DFT results

NO(ads) on tetragonal MoSi2(112), Si termination (1.24 nm² surface supercell) was studied in r²SCAN+rVV10//rev-vdW-DF2 (remark: not checked against measurements; the surface itself rearranges; at best metastable in rev-vdW-DF2; a forced packing, past saturation), where its integral adsorption energy per adsorbate at 10.5 nm⁻² (negative if bound) equals -2.29 eV. an adlayer of NO on Mo(111) (1.2 nm² cell) was studied in rev-vdW-DF2, where its integral adsorption energy per adsorbate at 0.8 nm⁻² (negative if bound) equals -3.55 eV, its integral adsorption energy per adsorbate at 3.3 nm⁻² (negative if bound) equals -3.68 eV, its integral adsorption energy per adsorbate at 7.5 nm⁻² (negative if bound) equals -3.38 eV and its integral adsorption energy per adsorbate at 9.2 nm⁻² (negative if bound) equals -3.17 eV. an adlayer of PF3 on Si-terminated Mo5Si3(110) (1.01 nm² cell) was studied in optB88-vdW//rev-vdW-DF2 (remark: not checked against measurements; at best metastable in rev-vdW-DF2), where its integral adsorption energy per adsorbate at 5.0 nm⁻² (negative if bound) equals -0.79 eV. Within RPBE//rev-vdW-DF2, the NH3 adlayer on the Si-terminated C54 TiSi2(111) surface (1.36 nm² surface supercell) (remark: not checked against measurements; the surface itself rearranges; a forced packing, past saturation) is found to have an integral adsorption energy per adsorbate at 5.9 nm⁻² (negative if bound) of 0.44 eV. Within r²SCAN+rVV10//rev-vdW-DF2, an adlayer of NH3 on Al/Sc-terminated Al3Sc(111) (1.16 nm² cell) (remark: not checked against measurements; at best metastable in rev-vdW-DF2; a forced packing, past saturation) is found to have an integral adsorption energy per adsorbate at 6.0 nm⁻² (negative if bound) of -0.49 eV. Within RPBE//rev-vdW-DF2, the NO adlayer on the Al-terminated RuAl(100) surface (1.07 nm² surface supercell) (remark: not checked against measurements; at best metastable in rev-vdW-DF2) is found to have an integral adsorption energy per adsorbate at 3.7 nm⁻² (negative if bound) of -2.39 eV, an integral adsorption energy per adsorbate at 7.4 nm⁻² (negative if bound) of -2.16 eV and an integral adsorption energy per adsorbate at 8.4 nm⁻² (negative if bound) of -2.11 eV. Within optB88-vdW//rev-vdW-DF2, the ethylbenzene/Ru(0001) adlayer system (1.59 nm² cell, PhEt: ethylbenzene) (remark: not checked against measurements; a forced packing, past saturation) is found to have an integral adsorption energy per adsorbate at 3.1 nm⁻² (negative if bound) of -0.94 eV. Within optB88-vdW//rev-vdW-DF2, an adlayer of NH3 on Al/Rh-terminated RhAl(110) (1.01 nm² cell) (remark: not checked against measurements) is found to have an integral adsorption energy per adsorbate at 1.0 nm⁻² (negative if bound) of -0.87 eV, an integral adsorption energy per adsorbate at 2.0 nm⁻² (negative if bound) of -0.81 eV, an integral adsorption energy per adsorbate at 3.0 nm⁻² (negative if bound) of -0.72 eV, an integral adsorption energy per adsorbate at 4.0 nm⁻² (negative if bound) of -0.67 eV and an integral adsorption energy per adsorbate at 4.9 nm⁻² (negative if bound) of -0.60 eV. Within optB88-vdW//rev-vdW-DF2, the Sc/Si-terminated ScSi(010) surface with a layer of adsorbed NO (lattice parameters c < a < b) (1.16 nm² surface supercell) (remark: not checked against measurements; at best metastable in rev-vdW-DF2) is found to have an integral adsorption energy per adsorbate at 0.9 nm⁻² (negative if bound) of -3.59 eV. Within optB88-vdW//rev-vdW-DF2, CH3/Ti5Si3(0001), Si/Ti-terminated surface (1.44 nm² surface supercell) (remark: not checked against measurements; the surface itself rearranges; at best metastable in rev-vdW-DF2; its magnetic state may differ from rev-vdW-DF2's) is found to have an integral adsorption energy per adsorbate at 11.1 nm⁻² (negative if bound) of -1.60 eV. adsorbed C2H4 on the (111) surface of iridium (1.03 nm² surface supercell) was studied in rev-vdW-DF2, where its integral adsorption energy per adsorbate at 6.8 nm⁻² (negative if bound) equals -1.03 eV. the AlCl adlayer on the Al-terminated Al3Ti(110) surface (1.4 nm² surface supercell) was studied in RPBE//rev-vdW-DF2 (remark: not checked against measurements), where its integral adsorption energy per adsorbate at 0.7 nm⁻² (negative if bound) equals -1.78 eV, its integral adsorption energy per adsorbate at 2.9 nm⁻² (negative if bound) equals -1.67 eV, its integral adsorption energy per adsorbate at 5.7 nm⁻² (negative if bound) equals -1.55 eV, its integral adsorption energy per adsorbate at 7.1 nm⁻² (negative if bound) equals -1.50 eV and its integral adsorption energy per adsorbate at 10.0 nm⁻² (negative if bound) equals -1.29 eV. adsorbed AlCl on the (111) surface of rhodium (1.01 nm² surface supercell) was studied in optB88-vdW//rev-vdW-DF2 (remark: not checked against measurements; the surface itself rearranges), where its integral adsorption energy per adsorbate at 11.9 nm⁻² (negative if bound) equals -3.00 eV. CH3/HfN(100), Hf/N-terminated surface (1.03 nm² surface supercell) was studied in RPBE//rev-vdW-DF2 (remark: not checked against measurements), where its integral adsorption energy per adsorbate at 9.7 nm⁻² (negative if bound) equals -1.51 eV and its integral adsorption energy per adsorbate at 10.7 nm⁻² (negative if bound) equals -1.25 eV. adsorbed N(CH3)3 on the (110) surface of tungsten (1.14 nm² surface supercell) was studied in RPBE//rev-vdW-DF2, where its integral adsorption energy per adsorbate at 0.9 nm⁻² (negative if bound) equals -0.17 eV, its integral adsorption energy per adsorbate at 1.8 nm⁻² (negative if bound) equals -0.08 eV, its integral adsorption energy per adsorbate at 2.6 nm⁻² (negative if bound) equals 0.17 eV and its integral adsorption energy per adsorbate at 3.5 nm⁻² (negative if bound) equals 0.43 eV. adsorbed NO on the (111) surface of nickel (0.85 nm² surface supercell) was studied in RPBE//rev-vdW-DF2 (remark: not checked against measurements; lies above a mixture of thinner and denser layers in rev-vdW-DF2), where its integral adsorption energy per adsorbate at 10.6 nm⁻² (negative if bound) equals -1.65 eV. adsorbed AlCl on the (111) surface of platinum (1.29 nm² surface supercell) was studied in optB88-vdW//rev-vdW-DF2 (remark: not checked against measurements), where its integral adsorption energy per adsorbate at 12.4 nm⁻² (negative if bound) equals -2.63 eV. Within rev-vdW-DF2, NO/CoSi2(110), Co/Si-terminated surface (1.21 nm² surface supercell) (remark: not checked against measurements; the surface itself rearranges; at best metastable in rev-vdW-DF2; a forced packing, past saturation) is found to have an integral adsorption energy per adsorbate at 13.2 nm⁻² (negative if bound) of -1.39 eV. Within RPBE//rev-vdW-DF2, a layer of adsorbed PF3 on the Si-terminated PtSi(011) slab (axes labelled so that b < a < c) (1.58 nm² surface supercell) (remark: not checked against measurements; lies above a mixture of thinner and denser layers in rev-vdW-DF2) is found to have an integral adsorption energy per adsorbate at 1.3 nm⁻² (negative if bound) of 0.14 eV, an integral adsorption energy per adsorbate at 1.9 nm⁻² (negative if bound) of 0.17 eV, an integral adsorption energy per adsorbate at 2.5 nm⁻² (negative if bound) of 0.06 eV, an integral adsorption energy per adsorbate at 3.2 nm⁻² (negative if bound) of 0.10 eV, an integral adsorption energy per adsorbate at 3.8 nm⁻² (negative if bound) of 0.04 eV and an integral adsorption energy per adsorbate at 4.4 nm⁻² (negative if bound) of 0.15 eV. Within RPBE//rev-vdW-DF2, adsorbed AlCl on the (0001) surface of cobalt (0.85 nm² surface supercell) (remark: not checked against measurements; at best metastable in rev-vdW-DF2; a forced packing, past saturation) is found to have an integral adsorption energy per adsorbate at 12.9 nm⁻² (negative if bound) of -0.97 eV. Within RPBE//rev-vdW-DF2, adsorbed CH3 on the Ni-terminated (100) surface of δ-Ni2Si (axis setting b < a < c) (1.05 nm² surface supercell) (remark: not checked against measurements) is found to have an integral adsorption energy per adsorbate at 1.0 nm⁻² (negative if bound) of -1.64 eV, an integral adsorption energy per adsorbate at 3.8 nm⁻² (negative if bound) of -1.57 eV, an integral adsorption energy per adsorbate at 5.7 nm⁻² (negative if bound) of -1.50 eV, an integral adsorption energy per adsorbate at 6.7 nm⁻² (negative if bound) of -1.47 eV, an integral adsorption energy per adsorbate at 7.6 nm⁻² (negative if bound) of -1.42 eV and an integral adsorption energy per adsorbate at 8.6 nm⁻² (negative if bound) of -1.27 eV. Within RPBE//rev-vdW-DF2, an adlayer of cod on Al-terminated θ-CuAl2(001) (1.46 nm² cell, cod: 1,5-cyclooctadiene) (remark: not checked against measurements) is found to have an integral adsorption energy per adsorbate at 0.7 nm⁻² (negative if bound) of -0.29 eV and an integral adsorption energy per adsorbate at 2.7 nm⁻² (negative if bound) of -0.07 eV. Within RPBE//rev-vdW-DF2, an adlayer of NH3 on Si-terminated MnP-type RhSi(011) (axes b < a < c) (1.58 nm² cell) (remark: not checked against measurements) is found to have an integral adsorption energy per adsorbate at 0.6 nm⁻² (negative if bound) of -0.73 eV, an integral adsorption energy per adsorbate at 2.5 nm⁻² (negative if bound) of -0.55 eV and an integral adsorption energy per adsorbate at 3.8 nm⁻² (negative if bound) of -0.36 eV. an adlayer of C6H6 on N/Ti-terminated TiN(100) (1.07 nm² cell) was studied in RPBE//rev-vdW-DF2 (remark: not checked against measurements), where its integral adsorption energy per adsorbate at 0.9 nm⁻² (negative if bound) equals 0.36 eV, its integral adsorption energy per adsorbate at 1.9 nm⁻² (negative if bound) equals 0.47 eV and its integral adsorption energy per adsorbate at 2.8 nm⁻² (negative if bound) equals 0.43 eV. Within optB88-vdW//rev-vdW-DF2, a layer of adsorbed C2H4 on the Si-terminated IrSi(011) slab (axes labelled so that b < a < c) (1.57 nm² surface supercell) (remark: not checked against measurements; at best metastable in rev-vdW-DF2; a forced packing, past saturation) is found to have an integral adsorption energy per adsorbate at 7.0 nm⁻² (negative if bound) of -0.58 eV. Within rev-vdW-DF2, an adlayer of CH3 on Al-terminated Al3Ta(110) (1.4 nm² cell) (remark: not checked against measurements; the surface itself rearranges; may be far too high, as forms that rebuild the surface were set aside) is found to have an integral adsorption energy per adsorbate at 12.9 nm⁻² (negative if bound) of -1.44 eV. NO adlayer on the Ru/Si-terminated RuSi(110) surface (CsCl structure) (0.97 nm² surface supercell) was studied in optB88-vdW//rev-vdW-DF2 (remark: not checked against measurements; at best metastable in rev-vdW-DF2; lies above a mixture of thinner and denser layers in rev-vdW-DF2), where its integral adsorption energy per adsorbate at 13.4 nm⁻² (negative if bound) equals -0.90 eV and its integral adsorption energy per adsorbate at 14.4 nm⁻² (negative if bound) equals -0.90 eV. the CO adlayer on the Si-terminated NbSi2(10-12) surface (1.53 nm² surface supercell) was studied in optB88-vdW//rev-vdW-DF2 (remark: not checked against measurements), where its integral adsorption energy per adsorbate at 9.8 nm⁻² (negative if bound) equals -0.92 eV and its integral adsorption energy per adsorbate at 11.7 nm⁻² (negative if bound) equals -0.79 eV. Within r²SCAN+rVV10//rev-vdW-DF2, NO/CoSi(100), Co/Si-terminated surface (1.17 nm² surface supercell) (remark: not checked against measurements; the slab's lower magnetic state isn't used) is found to have an integral adsorption energy per adsorbate at 0.9 nm⁻² (negative if bound) of -2.53 eV, an integral adsorption energy per adsorbate at 3.4 nm⁻² (negative if bound) of -2.50 eV, an integral adsorption energy per adsorbate at 5.1 nm⁻² (negative if bound) of -2.41 eV, an integral adsorption energy per adsorbate at 6.8 nm⁻² (negative if bound) of -2.16 eV, an integral adsorption energy per adsorbate at 8.5 nm⁻² (negative if bound) of -1.93 eV and an integral adsorption energy per adsorbate at 13.7 nm⁻² (negative if bound) of -1.39 eV. Within r²SCAN+rVV10//rev-vdW-DF2, the NH3 adlayer on the Si-terminated TaSi2(10-12) surface (1.53 nm² surface supercell) (remark: not checked against measurements) is found to have an integral adsorption energy per adsorbate at 0.7 nm⁻² (negative if bound) of -0.98 eV, an integral adsorption energy per adsorbate at 2.6 nm⁻² (negative if bound) of -0.77 eV, an integral adsorption energy per adsorbate at 3.9 nm⁻² (negative if bound) of -0.64 eV, an integral adsorption energy per adsorbate at 4.6 nm⁻² (negative if bound) of -0.56 eV and an integral adsorption energy per adsorbate at 5.2 nm⁻² (negative if bound) of -0.48 eV. CH3(ads) on tetragonal WSi2(112), Si termination (1.24 nm² surface supercell) was studied in RPBE//rev-vdW-DF2 (remark: not checked against measurements), where its integral adsorption energy per adsorbate at 0.8 nm⁻² (negative if bound) equals -2.54 eV, its integral adsorption energy per adsorbate at 3.2 nm⁻² (negative if bound) equals -2.48 eV and its integral adsorption energy per adsorbate at 4.8 nm⁻² (negative if bound) equals -2.41 eV. Within optB88-vdW//rev-vdW-DF2, an adlayer of NO on N-terminated ε-TaN(10-11) (1.12 nm² cell) (remark: not checked against measurements; the surface itself rearranges) is found to have an integral adsorption energy per adsorbate at 5.4 nm⁻² (negative if bound) of -3.48 eV.